At the r²SCAN level, CeAgSi [P-62m] shows a ρ of 6.98 g/cm³, an E_compound − E_competing phases of 38 meV per atom, a cohesive energy per atom of 4.36 eV atom⁻¹ and a DOS at EF of 0.32 per eV per atom. At the r²SCAN level, Th4C3O [Pm-3m] shows a ρ of 10.93 g/cm³, a cohesive energy per atom of 7.27 eV atom⁻¹ and a DOS at EF of 0.51 per eV per atom. At the optB86b-vdW level, Sc2CCl2 [R-3m] shows a ρ of 3.21 g/cm³ and an E_compound − E_competing phases of -44 meV per atom. According to r2SCAN+rVV10, Cs2NaTbCl6 [Fm-3m] has a ρ of 3.62 g/cm³ and an E_compound − E_competing phases of -29 meV per atom. At the GGA-PBE level, C15 ZrMo2 [Fd-3m] shows a ρ of 8.52 g/cm³, an E_compound − E_competing phases of -124 meV per atom, a cohesive energy per atom of 6.41 eV atom⁻¹ and a DOS at EF of 0.54 per eV per atom. As measured, it has a density of 8605 kg/m³ (C15 Laves, polycrystal, X-ray density). At the r2SCAN+rVV10 level, Cs2CdS2 [Ibam] shows a ρ of 4.29 g/cm³, an E_compound − E_competing phases of -37 meV per atom and a cohesive energy per atom of 3.03 eV atom⁻¹. According to GGA-PBE, LuRu [Pm-3m] has a ρ of 12.32 g/cm³, an E_compound − E_competing phases of -5 meV per atom, a cohesive energy per atom of 5.84 eV atom⁻¹ and a DOS at EF of 1.09 per eV per atom. According to r²SCAN, ScAl6 [Cmmm] has a ρ of 2.94 g/cm³, an E_compound − E_competing phases of 29 meV per atom, a cohesive energy per atom of 3.90 eV atom⁻¹ and a DOS at EF of 0.35 per eV per atom. According to r2SCAN+rVV10, lanthanum trifluoride [P-3c1] has a ρ of 6.02 g/cm³, an E_compound − E_competing phases of -906 meV per atom and a cohesive energy per atom of 6.28 eV atom⁻¹. Measurements on it find a density of 5.94 g/cm³ (given as specific gravity) and a cohesive energy of 6.13 eV per atom (heats of formation). At the GGA-PBE level, CePa3 [Pm-3m] shows a ρ of 13.59 g/cm³, a cohesive energy per atom of 6.27 eV atom⁻¹ and a DOS at EF of 2.23 per eV per atom. At the r2SCAN+rVV10 level, thorium ditelluride [Pnma] shows a ρ of 8.56 g/cm³, an E_compound − E_competing phases of -44 meV per atom and a cohesive energy per atom of 5.24 eV atom⁻¹. At the r²SCAN level, ZnBe2O3 [Cmc21] shows a ρ of 4.44 g/cm³, an E_compound − E_competing phases of 21 meV per atom and a cohesive energy per atom of 5.44 eV atom⁻¹. At the r²SCAN level, MgRh2Ir2Be2 [I4/mmm] shows a ρ of 12.16 g/cm³, an E_compound − E_competing phases of 123 meV per atom, a cohesive energy per atom of 5.29 eV atom⁻¹ and a DOS at EF of 0.85 per eV per atom. According to r²SCAN, NiCu2Al4 [R-3m] has a ρ of 5.08 g/cm³, an E_compound − E_competing phases of 51 meV per atom, a cohesive energy per atom of 4.17 eV atom⁻¹ and a DOS at EF of 0.27 per eV per atom. According to GGA-PBE, ScSeS [Immm] has a ρ of 4.25 g/cm³, an E_compound − E_competing phases of 91 meV per atom, a cohesive energy per atom of 4.73 eV atom⁻¹ and a DOS at EF of 0.20 per eV per atom. At the r²SCAN level, Hf2Ir [I4/mcm] shows a ρ of 15.33 g/cm³, a cohesive energy per atom of 7.37 eV atom⁻¹ and a DOS at EF of 0.86 per eV per atom. According to r2SCAN+rVV10, Tl2Cd3Br8 [R-3m] has a ρ of 5.32 g/cm³, an E_compound − E_competing phases of 47 meV per atom and a cohesive energy per atom of 2.57 eV atom⁻¹. According to r²SCAN, ordered Sr0.25Ca0.75O [R-3m] has a ρ of 3.87 g/cm³, an E_compound − E_competing phases of 21 meV per atom and a cohesive energy per atom of 5.56 eV atom⁻¹. According to rev-vdW-DF2, ordered PbZr0.5Ti0.5O3 [I4mm] has a ρ of 7.95 g/cm³ and an E_compound − E_competing phases of 16 meV per atom. At the GGA-PBE level, C15 HfW2 [Fd-3m] shows a ρ of 16.40 g/cm³, an E_compound − E_competing phases of -165 meV per atom, a cohesive energy per atom of 7.90 eV atom⁻¹ and a DOS at EF of 0.41 per eV per atom. In the lab, HfW2 (Fd-3m) shows a density of 16.8 g/cm³ (approximate). At the GGA-PBEsol level, ThRhAs [Pnma] shows a ρ of 11.22 g/cm³ and a DOS at EF of 0.21 per eV per atom. At the rev-vdW-DF2 level, Ac2SbI2 [P-3m1] shows a ρ of 6.49 g/cm³, an E_compound − E_competing phases of -11 meV per atom and a DOS at EF of 0.36 per eV per atom. According to r²SCAN, Hf2PdAg2 [I4/mmm] has a ρ of 12.30 g/cm³, an E_compound − E_competing phases of 139 meV per atom, a cohesive energy per atom of 4.71 eV atom⁻¹ and a DOS at EF of 0.70 per eV per atom. According to r²SCAN, double perovskite Ba2MgTeO6 has a ρ of 6.44 g/cm³, an E_compound − E_competing phases of -77 meV per atom and a cohesive energy per atom of 5.03 eV atom⁻¹. According to r2SCAN+rVV10, protactinium monocarbide [Pmmm] has a ρ of 11.22 g/cm³, an E_compound − E_competing phases of 373 meV per atom, a cohesive energy per atom of 7.49 eV atom⁻¹ and a DOS at EF of 0.80 per eV per atom. At the r²SCAN level, BaMgPd [P4/nmm] shows a ρ of 5.19 g/cm³, an E_compound − E_competing phases of 5 meV per atom, a cohesive energy per atom of 3.11 eV atom⁻¹ and a DOS at EF of 0.30 per eV per atom. At the r2SCAN+rVV10 level, Sr2SCl2 [P-3m1] shows a ρ of 3.28 g/cm³, an E_compound − E_competing phases of 56 meV per atom and a cohesive energy per atom of 4.62 eV atom⁻¹. According to r²SCAN, delta′-dititanium nitride has a ρ of 4.83 g/cm³, an E_compound − E_competing phases of 16 meV per atom, a cohesive energy per atom of 6.16 eV atom⁻¹ and a DOS at EF of 0.41 per eV per atom. In experiments on Ti2N (P42/mnm), the density is 4.913 g/cm³ (X-ray density). At the r²SCAN level, CsPaO3 [Pm-3m] shows a ρ of 7.86 g/cm³, an E_compound − E_competing phases of -134 meV per atom and a cohesive energy per atom of 6.39 eV atom⁻¹. At the r²SCAN level, LaRhSi [P213] shows a ρ of 6.87 g/cm³, an E_compound − E_competing phases of -34 meV per atom, a cohesive energy per atom of 5.73 eV atom⁻¹ and a DOS at EF of 0.31 per eV per atom. At the r²SCAN level, LiAu(IO3)4 [C2] shows a ρ of 5.24 g/cm³, an E_compound − E_competing phases of 0 meV per atom and a cohesive energy per atom of 2.88 eV atom⁻¹. At the r²SCAN level, HoNi2Ge2 [I4/mmm] shows a ρ of 9.03 g/cm³, an E_compound − E_competing phases of -41 meV per atom and a DOS at EF of 0.61 per eV per atom.